Li2CdSnS4 (Pmn21); Boltzmann equation in r2SCAN+rVV10; off-diagonal fraction κOD/κL at 300 K (BTE, r2SCAN) 2.05 %; r2SCAN Boltzmann-transport lattice thermal conductivity anisotropy (highest/lowest direction) at 300 K 2.38; minimum principal component of κph(300 K) from the BTE at the r²SCAN level 3.13 W/m·K; average relative linewidth ⟨Γ/ω⟩ at 300 K from the r2SCAN phonon Boltzmann equation 1.30 %; isotropic average of the lattice thermal conductivity tensor at 300 K (Boltzmann transport, r2SCAN meta-GGA) 5.31 W/m·K
hexagonal CaIn2P2 (P63/mmc, #194); Boltzmann equation in r2SCAN; off-diagonal fraction κOD/κL at 300 K (BTE, r2SCAN) 1.84 %; r2SCAN Boltzmann-transport lattice thermal conductivity anisotropy (highest/lowest direction) at 300 K 1.16; minimum principal component of κph(300 K) from the BTE at the r²SCAN level 5.43 W/m·K; average relative linewidth ⟨Γ/ω⟩ at 300 K from the r2SCAN phonon Boltzmann equation 1.52 %; isotropic average of the lattice thermal conductivity tensor at 300 K (Boltzmann transport, r2SCAN meta-GGA) 6.02 W/m·K
monoclinic Bi2Te2O5(TeO3)2 (P21/c, #14); Boltzmann equation in r2SCAN; off-diagonal fraction κOD/κL at 300 K (BTE, r2SCAN) 64.44 %; mean phonon Γ/ω (r2SCAN, 300 K) 6.0 %
monoclinic Rb2InGe4As7 (Cm, #8); Boltzmann equation in r2SCAN+rVV10; off-diagonal fraction κOD/κL at 300 K (BTE, r2SCAN) 4.00 %; mean fractional phonon linewidth ⟨Γ/ω⟩ at T = 300 K from vdW-corrected r²SCAN 1.3 %
Zn3InAlO6 (R3m); Boltzmann equation in r2SCAN; off-diagonal fraction κOD/κL at 300 K (BTE, r2SCAN) 0.89 %; r2SCAN Boltzmann-transport lattice thermal conductivity anisotropy (highest/lowest direction) at 300 K 2.04; minimum over directions of the r2SCAN lattice thermal conductivity (LTC) at 300 K 15.0 W/m·K; average relative linewidth ⟨Γ/ω⟩ at 300 K from the r2SCAN phonon Boltzmann equation 1.02 %; isotropic average of the lattice thermal conductivity tensor at 300 K (Boltzmann transport, r2SCAN meta-GGA) 25.37 W/m·K
B (Pnnm); Boltzmann equation in r2SCAN; off-diagonal fraction κOD/κL at 300 K (BTE, r2SCAN) 1.31 %; r2SCAN Boltzmann-transport lattice thermal conductivity anisotropy (highest/lowest direction) at 300 K 2.22; minimum principal component of κph(300 K) from the BTE at the r²SCAN level 27.88 W/m·K; mean phonon Γ/ω (r2SCAN, 300 K) 0.6 %; κl,avg at T = 300 K (r²SCAN) 42.98 W/m·K; vs experiment: B (rhombohedral, R-3m): thermal conductivity = 27 W/(m K) (298 K)
orthorhombic K2AgP (Cmcm, #63); Boltzmann equation in r2SCAN; off-diagonal fraction κOD/κL at 300 K (BTE, r2SCAN) 7.41 %; r2SCAN Boltzmann-transport lattice thermal conductivity anisotropy (highest/lowest direction) at 300 K 1.40; minimum principal component of κph(300 K) from the BTE at the r²SCAN level 1.46 W/m·K; average relative linewidth ⟨Γ/ω⟩ at 300 K from the r2SCAN phonon Boltzmann equation 2.95 %; isotropic average of the lattice thermal conductivity tensor at 300 K (Boltzmann transport, r2SCAN meta-GGA) 1.69 W/m·K
MgSnN2 (Pna21); Boltzmann equation in r2SCAN+rVV10; off-diagonal fraction κOD/κL at 300 K (BTE, r2SCAN) 0.22 %; r2SCAN+rVV10 anisotropy ratio (max/min) of the lattice thermal conductivity at 300 K 1.13; κ_lat along the lowest-conductivity axis (T = 300 K, r2SCAN+rVV10) 42.51 W/m·K; mean fractional phonon linewidth ⟨Γ/ω⟩ at T = 300 K from vdW-corrected r²SCAN 0.4 %; isotropic average of the lattice thermal conductivity tensor at 300 K (Boltzmann transport, r2SCAN meta-GGA) 44.58 W/m·K
rhombohedral Sr14Sn3As12 (R3, #146); Boltzmann equation in r2SCAN+rVV10; off-diagonal fraction κOD/κL at 300 K (BTE, r2SCAN) 23.46 %; r2SCAN Boltzmann-transport lattice thermal conductivity anisotropy (highest/lowest direction) at 300 K 1.06; minimum principal component of κph(300 K) from the BTE at the r²SCAN level 0.96 W/m·K; average relative linewidth ⟨Γ/ω⟩ at 300 K from the r2SCAN phonon Boltzmann equation 1.95 %; direction-averaged lattice thermal conductivity κL at 300 K from dispersion-corrected r2SCAN 0.998 W/m·K
tetragonal YVO4 (I41/amd, #141); Boltzmann equation in r2SCAN; off-diagonal fraction κOD/κL at 300 K (BTE, r2SCAN) 5.04 %; r2SCAN Boltzmann-transport lattice thermal conductivity anisotropy (highest/lowest direction) at 300 K 1.41; minimum principal component of κph(300 K) from the BTE at the r²SCAN level 8.04 W/m·K; average relative linewidth ⟨Γ/ω⟩ at 300 K from the r2SCAN phonon Boltzmann equation 1.89 %; κl,avg at T = 300 K (r²SCAN) 9.13 W/m·K; vs experiment: thermal conductivity = 9.6 W/(m K) (zircon, single crystal, along a, 300 K, undoped)
orthorhombic Ba5In4Te4S7 (Imm2, #44); Boltzmann equation in r2SCAN; off-diagonal fraction κOD/κL at 300 K (BTE, r2SCAN) 10.27 %; r2SCAN Boltzmann-transport lattice thermal conductivity anisotropy (highest/lowest direction) at 300 K 2.96; minimum principal component of κph(300 K) from the BTE at the r²SCAN level 0.65 W/m·K; average relative linewidth ⟨Γ/ω⟩ at 300 K from the r2SCAN phonon Boltzmann equation 2.27 %; isotropic average of the lattice thermal conductivity tensor at 300 K (Boltzmann transport, r2SCAN meta-GGA) 1.16 W/m·K
monoclinic BeSnAsP (Cc, #9); Boltzmann equation in r2SCAN; off-diagonal fraction κOD/κL at 300 K (BTE, r2SCAN) 0.11 %; r2SCAN Boltzmann-transport lattice thermal conductivity anisotropy (highest/lowest direction) at 300 K 1.11; minimum principal component of κph(300 K) from the BTE at the r²SCAN level 26.40 W/m·K; average relative linewidth ⟨Γ/ω⟩ at 300 K from the r2SCAN phonon Boltzmann equation 0.40 %; κl,avg at T = 300 K (r²SCAN) 27.98 W/m·K
monoclinic CrTiVS4 (Cm, #8); Boltzmann equation in r2SCAN; off-diagonal fraction κOD/κL at 300 K (BTE, r2SCAN) 1.36 %; average relative linewidth ⟨Γ/ω⟩ at 300 K from the r2SCAN phonon Boltzmann equation 1.05 %
tetragonal CuZn2AlTe4 (I-42m, #121); Boltzmann equation in r2SCAN+rVV10; off-diagonal fraction κOD/κL at 300 K (BTE, r2SCAN) 0.84 %; r2SCAN Boltzmann-transport lattice thermal conductivity anisotropy (highest/lowest direction) at 300 K 1.03; minimum principal component of κph(300 K) from the BTE at the r²SCAN level 12.28 W/m·K; average relative linewidth ⟨Γ/ω⟩ at 300 K from the r2SCAN phonon Boltzmann equation 1.00 %; isotropic average of the lattice thermal conductivity tensor at 300 K (Boltzmann transport, r2SCAN meta-GGA) 12.52 W/m·K
orthorhombic Ca2Al2O5 (Ima2, #46); Boltzmann equation in r2SCAN; off-diagonal fraction κOD/κL at 300 K (BTE, r2SCAN) 16.33 %; lattice thermal conductivity anisotropy κ_max/κ_min at 300 K (r2SCAN) 1.34; minimum over directions of the r2SCAN lattice thermal conductivity (LTC) at 300 K 4.62 W/m·K; mean phonon Γ/ω (r2SCAN, 300 K) 3.4 %; isotropic average of the lattice thermal conductivity tensor at 300 K (Boltzmann transport, r2SCAN meta-GGA) 5.40 W/m·K
monoclinic BaMg3TiN4 (Cm, #8); Boltzmann equation in r2SCAN; off-diagonal fraction κOD/κL at 300 K (BTE, r2SCAN) 2.66 %; r2SCAN Boltzmann-transport lattice thermal conductivity anisotropy (highest/lowest direction) at 300 K 1.98; minimum principal component of κph(300 K) from the BTE at the r²SCAN level 5.87 W/m·K; mean phonon Γ/ω (r2SCAN, 300 K) 1.2 %; κl,avg at T = 300 K (r²SCAN) 8.13 W/m·K